InP, defect pair of a P vacancy defect and a S-for-P substitution, charge +1, spin 1/2, about C1 symmetry, nucleus: P with 4 In at 2.54 to 2.58 Å, 6.43 Å from the atom with the most spin | r²SCAN on HSE06 geometries (remark: this charge is never the stable one; the isotropic part lacks core polarization) | isotropic hfcc a(³¹P): 138 MHz | axial hyperfine parameter b of phosphorus-31 (with A∥ = a + 2b): 16.4 MHz
GaP, defect pair of a Zn-for-Ga substitution and a Cd-for-Ga substitution, charge -1, spin 1/2, about Cs symmetry, nucleus: P with 3 Ga at 2.34 to 2.36 Å and 1 Zn at 2.39 Å, 3.69 Å from the atom with the most spin | r²SCAN on HSE06 geometries (remark: the isotropic part lacks core polarization) | isotropic hfcc a(³¹P): 99.4 MHz | axial hyperfine parameter b of phosphorus-31 (with A∥ = a + 2b): 41.8 MHz